Q: What does DFT-r2SCAN give for CdPt$_{2}$La$_{2}$ in P4/mbm?
A: The calculated electronic band gap is 0.00 eV.

Q: What does DFT-r2SCAN give for Cs2BeF4 in Pnma?
A: The volume per atom is 19.1 A^3/atom.

Q: What does r2SCAN0 give for MgBa$_{2}$F$_{6}$ in I4/mmm?
A: The ΔH$_{f}$ is -4.16 eV/atom.

Q: What does DFT-r2SCAN give for Lu5Os3Ir8B2 in Amm2 (no spin)?
A: The ΔH$_{f}$ is -0.73 eV/atom.